Simulation summary

cubic perovskite CsSrF3, K at the Sr position (KSr), 1 of 8 replaced
functional: DFT (r2SCAN)
total magnetic moment per cell: 1 μB
maximum spin magnetic moment on a single atom: 0.162 μB

monoclinic In15Ga9Te12As2Se10 (Cm, #8), long dopant–dopant distance
functional: r2SCAN+rVV10
remark: doubtful
total magnetic moment per cell: 0.349 μB
maximum spin magnetic moment on a single atom: 0.045 μB

monoclinic GdNbO4 (C2/c, #15), Zr at the Nb position (ZrNb), 1 of 4 replaced
functional: DFT-PBEsol
total magnetic moment per cell: 27 μB
maximum spin magnetic moment on a single atom: 6.851 μB

Na4NpO5 (I4/m), neutral Np-on-Na antisite, 30-atom cell
functional: DFT-PBEsol
total magnetic moment per cell: 9 μB

monoclinic Cu4Ga3AlO8 (P2/m, #10), neutral Ga-site vacancy (VGa) (site 1 of 3), calculated in a cell of 32 atoms
functional: TM
total magnetic moment per cell: 3 μB
maximum spin magnetic moment on a single atom: 0.217 μB

tetragonal Ba2CuAuO4 (P4/mmm, #123), neutral Cu-site vacancy (VCu), calculated in a cell of 32 atoms
functional: HSE12s
remark: doubtful
total magnetic moment per cell: 5 μB

monoclinic CdZn6Se3Te4 (Cm, #8), Bi at the Te position (BiTe) (site 2 of 4), 1 of 12 replaced
functional: DFT-PBEsol
remark: doubtful: the moment doesn't fit the electron count, so bands are partly filled on this k-mesh
total magnetic moment per cell: 0.572 μB
maximum spin magnetic moment on a single atom: 0.105 μB

CuBS2 (I-42d), Co substituting for Cu, 1 in 8
functional: r2SCAN+rVV10
total magnetic moment per cell: 2 μB
maximum spin magnetic moment on a single atom: 1.721 μB

CrVO4-type PVO4, Sn at the P position (Sn_P), 1 of 6 replaced
functional: DFT (r2SCAN)
remark: not the ground state
total magnetic moment per cell: 11 μB
maximum spin magnetic moment on a single atom: 1.642 μB

monoclinic WAlO4 (C2/m, #12), Co at the Al position (CoAl), 25% Co substitution
functional: DFT (LDA)
remark: doubtful: the moment doesn't fit the electron count, so bands are partly filled on this k-mesh
total magnetic moment per cell: 0.501 μB
maximum spin magnetic moment on a single atom: 0.415 μB

trigonal Ta3Nb2CrC6 (P3m1, #156), Ni at the Cr position (NiCr), 1 of 4 replaced
functional: DFT-PBEsol
remark: doubtful
total magnetic moment per cell: 4.689 μB

weberite-type Na2NiCrF7, neutral Ni-on-Cr antisite (NiCr), calculated in a cell of 44 atoms
functional: DFT-PBEsol
remark: not the ground state; doubtful: the moment doesn't fit the electron count, so bands are partly filled on this k-mesh
total magnetic moment per cell: 18.36 μB
maximum spin magnetic moment on a single atom: 2.436 μB

monoclinic K2NaInBr4 (P2/m, #10), Pb at the Na position (PbNa), 1 of 4 replaced
functional: DFT (LDA)
total magnetic moment per cell: 1 μB
maximum spin magnetic moment on a single atom: 0.285 μB

MgZn2SSe2 (Cm), As substituting for Se (site 3 of 4), 1 in 8
functional: DFT (r2SCAN)
remark: doubtful: the moment doesn't fit the electron count, so bands are partly filled on this k-mesh
total magnetic moment per cell: 0.776 μB
maximum spin magnetic moment on a single atom: 0.231 μB

tetragonal Sr2As (I4/mmm, #139), Ge at the As position (GeAs), 1 of 10 replaced
functional: DFT (r2SCAN)
total magnetic moment per cell: 1 μB
maximum spin magnetic moment on a single atom: 0.060 μB

TiO2-II, Na at the Ti position (NaTi), 1 of 8 replaced
functional: DFT (r2SCAN)
total magnetic moment per cell: 3 μB
maximum spin magnetic moment on a single atom: 0.748 μB